CaLuScO$_4$ (Pmc2$_1$, no. 26)
functional: r2SCAN
magnetic moment: 0.00 μB per atom

LiTi$_3$Ga$_4$ (P-4m2, no. 115)
functional: r2SCAN
magnetic moment: 0.34 μB per atom

Mn3Pd4Pb (P4/mmm)
functional: r2SCAN
magnetic moment: 0.00 μB per atom

CuInO(AsO$_4$) (C2/c, no. 15)
functional: r2SCAN
magnetic moment: 0.00 μB per atom

Ni$_5$MnO$_8$ (C2/m, no. 12)
functional: r2SCAN+U
magnetic moment: 0.21 μB per atom

VReBr$_6$ (R3, no. 146)
functional: r2SCAN+U+rVV10
magnetic moment: 0.00 μB per atom

Ra$_2$GaTaO$_6$ (Fm-3m, no. 225)
functional: r2SCAN
magnetic moment: 0.00 μB per atom

WNiB (Pnma, no. 62)
functional: r2SCAN
magnetic moment: 0.00 μB per atom

NaVCl3 (Cmcm)
functional: r2SCAN+U+rVV10
magnetic moment: 0.00 μB per atom

MnFe3B (Cmcm)
functional: r2SCAN
magnetic moment: 2.06 μB per atom

Gd$_2$MoO$_5$ (C2/m, no. 12)
functional: PBE
magnetic moment: 0.00 μB per atom

Li$_2$MnAgP$_2$ (P4/nmm, no. 129)
functional: r2SCAN
magnetic moment: 0.00 μB per atom